Compound  Space group  Theory  Result
NiCo$_2$Fe  I$\bar{4}$m2, #119  PET-OMat-S (machine-learned potential)  shear modulus (VRH average) 79.45 GPa; E$_{VRH}$ 207.6 GPa; C$_{11}$ 229.4 GPa; C$_{12}$ 149.2 GPa; C$_{13}$ 153.8 GPa; C$_{33}$ 234.1 GPa
ordered Ba$_{0.5}$Sr$_{0.5}$Al$_{3.5}$Ga$_{0.5}$  Cm, #8  MACE-MPA-0 (machine-learned potential)  shear modulus (VRH average) 28.93 GPa; E$_{VRH}$ 73.59 GPa; highest Gamma-point phonon wavenumber of the calculated cell 321.5 cm^-1; excess enthalpy over a mechanical mixture of C2/m BaSrGa$_8$ and C2/m BaSrAl$_8$ -11.78 meV atom⁻¹; isotropic Poisson ratio (VRH) 0.272; polycrystalline longitudinal sound velocity 5.111 km/s
ordered GaP$_{0.2}$As$_{0.4}$Sb$_{0.4}$  R3m, #160  PBEsol  shear modulus (VRH average) 36.07 GPa; E$_{VRH}$ 90.70 GPa; C$_{11}$ 114.1 GPa; C$_{12}$ 39.96 GPa; C$_{13}$ 31.04 GPa; C$_{33}$ 128.2 GPa
ordered Mg$_{0.5}$Zn$_{0.5}$O  P4/mmm, #123  PET-OMat-S (machine-learned potential)  shear modulus (VRH average) 86.46 GPa; E$_{VRH}$ 218.2 GPa; excess enthalpy over a mechanical mixture of Fm$\bar{3}$m MgO and Fm$\bar{3}$m ZnO -7.044 meV atom⁻¹; isotropic Poisson ratio (VRH) 0.262; polycrystalline longitudinal sound velocity 7.264 km/s; aggregate shear-wave velocity V$_S$ 4.125 km/s
Mo$_2$VGeSi$_5$  Cm, #8  SevenNet-0 (machine-learned potential)  shear modulus (VRH average) 64.18 GPa; E$_{VRH}$ 172.8 GPa; isotropic Poisson ratio (VRH) 0.347; polycrystalline longitudinal sound velocity 6.671 km/s; aggregate shear-wave velocity V$_S$ 3.233 km/s; θ$_D$ from the mean sound velocity 452.1 K
ordered Ge$_{0.25}$Si$_{0.75}$  Cm, #8  r2SCAN  shear modulus (VRH average) 66.30 GPa; E$_{VRH}$ 160.0 GPa; isotropic Poisson ratio (VRH) 0.207; polycrystalline longitudinal sound velocity 7.554 km/s; aggregate shear-wave velocity V$_S$ 4.593 km/s; θ$_D$ from the mean sound velocity 550.0 K
CuCoSi$_2$  Pmn2$_1$, #31  MACE-MPA-0 (machine-learned potential)  shear modulus (VRH average) 56.98 GPa; E$_{VRH}$ 150.7 GPa
ordered InP$_{0.5}$As$_{0.25}$Sb$_{0.25}$  Cm, #8  PET-OMat-S (machine-learned potential)  shear modulus (VRH average) 25.06 GPa; E$_{VRH}$ 63.89 GPa; isotropic Poisson ratio (VRH) 0.275; empirically predicted hardness H$_V$ 3.784 GPa; polycrystalline longitudinal sound velocity 4.006 km/s; aggregate shear-wave velocity V$_S$ 2.233 km/s